r2SCAN meta-GGA predicts that the (11-20) surface of Nb2SC MAX phase [P63/mmc] (8.2 Å film) (remark: doubtful: it includes the strain energy of another functional's geometry) has a specific surface energy of 2.03 J/m². DFT-LDA gives the neutral point defect V_C in monoclinic Ge7C [C2/m, monoclinic] (calculated in a cell of 32 atoms) a density of states N(E) averaged over approximately E_F ± 0.4 eV of 0.171 states/eV per atom. r2SCAN meta-GGA gives trigonal WTaS3Se [P3m1, trigonal] (remark: doubtful) a density of states N(E) averaged over approximately E_F ± 0.4 eV of 0.334 states/eV per atom. DFT (PBE) predicts that the neutral point defect Li_Sb in rhombohedral LiSbTe2 [R-3m, rhombohedral] (biaxial ε_∥ = -1%, (0001) plane in the ordered lattice's basis, cell size 28 atoms) has an average nearest-neighbor outward relaxation at the defect site of -0.081 Å and a maximum displacement of a host atom from its unrelaxed position of 0.258 Å.